First-principles data

At the HSE06 level, low-density amorphous InGaZnO4 (5.24 g/cm³) with one O atom replaced by N (mean over 6 sites with 2 Ga + 1 Zn around the replaced O) (remark: a learned potential made the glass; not checked against measurements, and a related check on crystals missed; the RPA puts such levels lower in energy) shows a (+/−) transition level below the conduction band of 0.96 eV.
According to ωB97X-D3(BJ), gaseous Ru(CO)3(NH3)⁺ (doublet, cation of: amminetricarbonylruthenium) has a largest C–Ru–N bond angle of 180 degrees.
According to HSE06 on r2SCAN+rVV10 geometries, zinc blende Al0.83Sc0.17N doped with 2.08% La on the cation sites (stress-free, one quasi-random Al39Sc8LaN48 cell) (remark: this method missed its lab check) has a theoretical bandgap energy (counting any defect levels) of 3.78 eV.
At the HSE06-D3(BJ)//r2SCAN+rVV10 level, the reaction Si-H* + Hf(NMe2)4 → Si-NMe2* + HfH(NMe2)3 (Hf(NMe2)4 = tetrakis(dimethylamido)hafnium) on 4H-SiC(0001) surface with each outermost Si atom capped by a single H (0.98 nm² cell) (remark: r2SCAN+rVV10 missed its lab check on barriers; on the hexagonally stacked one of this polytype's two terraces) shows an activation barrier from the adsorbed state of 1.93 eV and an E_TS relative to the separated reactants of 1.13 eV.
At the harmonic transition-state theory on optB88-vdW//rev-vdW-DF2 level, CHCCCH* decomposition to 2 CHC* over Si-terminated IrSi(011) in the b < a < c axis convention (remark: the same calculation in rev-vdW-DF2 missed its lab check on barriers; the barrier may be too low, as DFT didn't follow the whole path) shows a log10 of the forward rate constant in s⁻¹ at 200 °C of -4.3, a log10 of the forward rate constant in s⁻¹ at 300 °C of -1.1, a log10 of the forward rate constant in s⁻¹ at 400 °C of 1.1, a log10 k_b (s⁻¹ per site, unit coverages) at 300 °C of 5.4 and a log10 of the reactive sticking coefficient at 300 °C of 0.0.
According to PBE0-D3(BJ) on r2SCAN+rVV10 geometries, one H2O molecule in vitreous HfSiO4 (remark: not checked against measurements; a learned potential made the glass; for the intact gas, which may also react with the glass; in some cells a lower path may be missing, or the barrier is only a lower bound for its path, or the gas only turns or shifts at the saddle, or one of the path's saddles is unconfirmed, so the barrier may be too low) has a gas permeation barrier, taken as the maximum insertion energy along the easiest path through the glass with respect to the free gas (median of 5 supercells) of 0.38 eV and a median diffusion barrier over 5 cells (highest point on the lowest-barrier path through the glass, relative to the lowest-energy site) of 1.56 eV.
According to PBE0-D3(BJ)/SMD//B3LYP-D4 with 12 explicit outer waters, aqueous complex formation ([In(H2PO4)(H2O)5]^2+ + H2PO4^- = [In(H2PO4)2(H2O)4]^+ + H2O) (ligand, in any protonation state: phosphate) (remark: the same calculation in ωB97M-V/SMD missed its lab check; the method's mean absolute error on like measurements is 2.2 log units) has a lg K for complex formation at 25 °C of 1.8.
According to rev-vdW-DF2//r2SCAN+rVV10, GaEt3 adsorbed on a free monolayer of MoS2, with one top S in 16 missing (coverage 0.72 per nm², intact) (remark: not checked against measurements) has an adsorption energy, negative when adsorption is favourable of -0.73 eV.
According to rev-vdW-DF2, the reaction Ti(N(CH3)2)Cl2* → Ti(N(CH3)2)Cl* + Cl* on N/Ti-terminated TiN(100) (remark: this method puts whole depositions too far uphill) has an energy change of the surface reaction, each species adsorbed on its own of 0.75 eV.
According to r2SCAN+rVV10, charge-compensated Sc-doped tetragonal Hf0.5Zr0.5O2 (P42/nmc) with Sc on 12.5% of cation sites and vacancies on 3.12% of O sites (clamped to the polar phase's (001) plane at -2% biaxial strain, in its own lowest orientation, one quasi-random Hf14Zr14Sc4O62 cell) has an average Bader charge per Sc atom of 2.12 e, an average Bader charge per Hf atom of 2.73 e, an average Bader charge per Zr atom of 2.69 e and an average Bader charge per O atom of -1.36 e.
At the rev-vdW-DF2 level, I in place of one Ir atom 4.4 Å below the Al/Ir-terminated IrAl(110) surface shows a z(I) − z(top atoms of clean surface) of -4.17 angstrom, an I offset from the lattice site of 0.26 angstrom, a closest iodine–aluminum contact distance of 2.78 angstrom, a closest iodine–iridium contact distance of 2.86 angstrom, a net Bader charge of I of -0.48 e and a largest atomic displacement in the host lattice of 0.36 angstrom.
At the r2SCAN+rVV10 level, ZrO2:Gd,Nb (12.5 and 12.5 cat%, respectively) in the monoclinic P21/c phase (stress-free, one quasi-random Zr24Gd4Nb4O64 cell) shows an effective coordination of O atoms of 3.3 and an average first-shell bond length of O of 2.139 angstrom.
At the r2SCAN + a Boltzmann size-effect model level, D011 Al3Ni ((101) top surface, current along [010], single crystal with fully diffuse surfaces) (remark: not checked against measurements; its bulk resistivity comes from a calculation that missed its lab check) shows a square-wire resistivity at 295 K and 5 nm linewidth of 34.9 μΩ-cm, a square-wire resistivity at 295 K and 10 nm linewidth of 23.4 μΩ-cm and a square-wire resistivity at 295 K and 20 nm linewidth of 17.6 μΩ-cm.
At the HSE06 level, substitutional Al on the Si site next to substitutional C on the Si site in alpha-quartz silicon(IV) oxide (charge 0, spin 1/2, about C1 symmetry, nucleus: O with 2 Si at 1.61 to 1.62 Å, 2.53 Å from the atom with the most spin) shows a ¹⁷O Fermi contact term of -14.8 MHz, an anisotropic ¹⁷O hyperfine coupling constant b (A∥ = a + 2b) of -7.96 MHz, an electric quadrupole interaction constant eQV_zz/h of O-17 of -5.02 MHz, an electric field gradient asymmetry parameter of 0.18, a Voronoi atomic spin population ρ of 0.041 electrons and a spin-up minus spin-down s occupation in the atom's PAW sphere of 0.002 electrons.
According to optB88-vdW//r2SCAN+rVV10, the reaction N-[C3H7Cl2Si]* + HfCl4 → N-HfCl3* + [C3H7Cl2Si]Cl at a full inhibitor layer of trichloro(propyl)silane (bound by Si(nPr)Cl3 + H* → SiC3H7Cl2* + HCl; 2.6 per nm²), less one molecule per cell, on amorphous Si3N4 surface with 4.3 NH2 nm⁻² and 4.3 NH nm⁻² (1.16 nm² cell) (remark: not checked against measurements; an unconfirmed saddle; its edge-sharing tetrahedra may be unusually reactive; one patch of a glass that a learned potential made; the slab has a lower form) has an E_TS relative to the separated reactants of 0.98 eV and an activation barrier from the adsorbed state of 1.63 eV.
According to r2SCAN-D4//ωB97X-D3(BJ), gaseous Nb(SH)2⁻ (quintet, anion of: bis(sulfanyl)niobium) (remark: a ground state's spin is unsure) has a relative electronic energy of the triplet (quintet = 0) of 0.44 eV.
At the PBEsol + non-self-consistent spin-orbit coupling on rescaled r2SCAN geometries level, a free-standing 1.09 nm thick (110) film of Ir [Fm-3m] (8 atomic layers, with 9.5 H atoms/nm² adsorbed in an ordered layer on the top face, 300 K, current along [001]) (remark: not checked against measurements) shows a Sharvin conductance per width G_Sh/W at a Fermi-level offset of -0.2 eV of 12.1 G₀/nm, a Sharvin conductance per width G_Sh/W at a Fermi-level offset of -0.1 eV of 14.2 G₀/nm, a Sharvin conductance per width G_Sh/W at a Fermi-level offset of +0.1 eV of 13.6 G₀/nm and a Sharvin conductance per width G_Sh/W at a Fermi-level offset of +0.2 eV of 13.7 G₀/nm.
According to r2SCAN+rVV10 on rescaled rev-vdW-DF2 geometries, one Sn solute atom at a substitutional site 4.0 Å under the FM Ni(111) surface (remark: the same calculation in rev-vdW-DF2 missed its lab check on pure metals) has a substitution energy (Sn taken from solid α-Sn, Ni returned to ferromagnetic solid Ni) of 0.15 eV.
At the r²SCAN level, an O atom (bonded to 2 In and 1 Zn; 3.03 Å from the defect) at an O vacancy holding two H (charge +2; as one H on metal and a hydroxyl; the missing O was bonded to 1 In and 2 Zn; nearest metals Zn at 1.9 Å, In at 2.2 Å, Zn at 2.4 Å, In at 3.1 Å and Zn at 3.6 Å) in amorphous oxide with a metal composition of In:Ga:Zn = 2:1:3 (remark: not checked against measurements; a learned potential made the glass; without the cell's charged background, about 0.2 eV higher per unit of positive charge; with the core hole its sign may differ) shows an initial-state contribution to the O 1s binding energy shift from the average over O atoms in the defect-free film of 0.49 eV and an initial-state chemical shift of the O 1s XPS binding energy from the same atom's defect-free value of 0.32 eV.
According to HSE06 on r2SCAN geometries, an O atom (bonded to 1 In and 2 Ga; 3.39 Å from the defect) at interstitial H (charge +1; as a hydroxyl; nearest metals Ga at 2.4 Å, Zn at 2.5 Å, Ga at 2.5 Å, Ga at 2.8 Å and In at 2.9 Å) in amorphous In-Ga-Zn oxide (In:Ga:Zn = 2:2:1) (remark: such values missed their lab check; a learned potential made the glass; includes a lasting rearrangement of the glass) has an electric quadrupole coupling constant C_Q of the O-17 nucleus of 5.48 MHz.
According to r2SCAN+rVV10, the reaction aniline → NHPh* + H* (by N-H scission) on W native oxide, modeled as a-WO3 with 4.1 OH/nm² (1.46 nm² cell) (remark: one patch of a glass that a learned potential made) has a Bader partial charge on the reacting W atom in the transition-state structure of 2.96 e, a Bader partial charge on the reacting O atom in the transition-state structure of -1.23 e, a Bader partial charge on the reacting N atom in the transition-state structure of -1.28 e and a Bader partial charge on the reacting H atom in the transition-state structure of 0.58 e.
At the r²SCAN level, substitutional N on the F site in α-aluminium trifluoride [R-3c] (remark: the spin is unsure) shows a number of unpaired electrons in the +3 charge state of 1, a number of unpaired electrons in the +2 charge state of 0.0, a number of unpaired electrons in the +1 charge state of 3, a number of unpaired electrons in the 0 charge state of 2, a number of unpaired electrons in the -1 charge state of 1 and a number of unpaired electrons in the -2 charge state of 0.0.
According to r2SCAN+rVV10, zinc-doped ZrO2 in the polar Pca2_1 phase, Zn on 3.12% of cation sites with compensating V_O on 1.56% of O sites (stress-free, one quasi-random Zr31ZnO63 cell, uniform polarization reversal with oxygen crossing the cation planes, through Pbcm) (remark: not checked against measurements) has a polarization reversal barrier of 122.6 meV per formula unit, a total energy change on polarization reversal with the dopant configuration frozen of 0.0 meV per formula unit and a half the switched polarization along c of 66.0 μC/cm².
According to r²SCAN, a Ga atom (neighbours O at 1.80, 1.82, 1.91 and 2.06 Å; H at 1.94 Å; nearest metal Ga at 2.85 Å; 1.85 Å from the defect) at an O vacancy holding two H (charge +1; as H2; the missing O was bonded to 4 Ga; nearest metals Ga at 1.9 Å, Ga at 2.2 Å, Ga at 2.3 Å, Ga at 2.3 Å and Ga at 3.3 Å) in a-InGaO (In:Ga = 1:2) (remark: a learned potential made the glass; this form is never the stable one in HSE06) has a s-like net spin within the atom's PAW radius of 0.009 electrons, a spin-up minus spin-down p occupancy of the atom's PAW sphere of 0.021 electrons and a net spin of d character in the atom's projector augmented-wave sphere of 0.009 electrons.
At the RPBE on r2SCAN geometries level, Au migration by the vacancy mechanism in TiSi2 [Fddd] (on Si's site, paired with a vacancy of Si, axes a < b < c, rich limits set by the pure elements or spontaneous vacancies, ignoring other compounds) (remark: the same calculation in r2SCAN missed its lab check; diffusion in real samples may be far faster) shows an E_a for diffusion, equilibrium c_v, Ti-rich of 1.97 eV and an E_a for diffusion, equilibrium c_v, Si-rich of 2.74 eV.
At the B2GP-PLYP-D3(BJ)//ωB97X-D3(BJ) level, the gas-phase dissociative ionization e⁻ + Ir(C5Me5)(CO) → Ir(C5Me5)⁺ + CO + 2 e⁻ (remark: not checked against measurements; a ground state's spin is unsure) shows a thermodynamic threshold energy at 0 K of 8.66 eV.
According to PBEsol, 1/2⟨111⟩ edge dislocation with an F interstitial in cubic columbium [Im-3m] (Burgers vector 1/2⟨111⟩, line along ⟨112⟩, glide plane (110), one defect per 8.0 Å of line) (remark: the same calculation in r2SCAN missed its lab check in other metals) has a defect–dislocation binding energy, positive for attraction of 0.76 eV.
At the r2SCAN+rVV10 level, Pca2₁ ZrO2 with 6.25% La on cation sites and compensating vacancies on 1.56% of O sites, dopants filling adjacent cation planes perpendicular to the b axis in turn (stress-free, Zr30La2O63 cell) shows a mean static dielectric constant at fixed strain of 27.0, an ε_11^S (static, a = long axis) of 22.6, a static dielectric constant along b at fixed strain of 28.1 and an ε_cc(0) at fixed strain, c being the polar axis of 30.3.
At the HSE06 on r2SCAN+rVV10 geometries level, monoclinic (P21/c) HfO2 with Si on 6.25% of the cation sites (clamped to the polar phase's (001) plane at -3% biaxial strain, in its own lowest orientation, one quasi-random Hf30Si2O64 cell) (remark: not checked against measurements) shows a theoretical bandgap energy (counting any defect levels) of 5.43 eV.
According to rev-vdW-DF2, CH3NCHC(CH2)OH adsorbate on Ni-terminated δ-Ni2Si(100) (lattice axes b < a < c) (remark: this method missed its lab check) has a surface binding energy of the adsorbate, E_b (negative if bound) of -2.06 eV and a ΔE_f [CH4(g)/H2O(g)/NH3(g)/H2(g) reference] of 3.76 eV.
At the scalar-relativistic ωB97M-V level, the isolated neutral F–Ar diatomic system (lowest electronic state found, relative to the separate atoms) (remark: not checked against measurements) shows an interaction energy ΔE_int at 0.8 Å of 82.58 eV, an interaction energy ΔE_int at 0.9 Å of 49.09 eV, an interaction energy ΔE_int at 1 Å of 30.28 eV, an interaction energy ΔE_int at 1.1 Å of 19.48 eV, an interaction energy ΔE_int at 1.2 Å of 13.03 eV and an interaction energy ΔE_int at 1.3 Å of 8.918 eV.
At the ωB97X-D3(BJ) level, the gas-phase oxidative addition Ru(CO)4 + NH3 → RuH(NH2)(CO)4 shows a Hirshfeld charge of the ruthenium atom in the product of 0.27 e.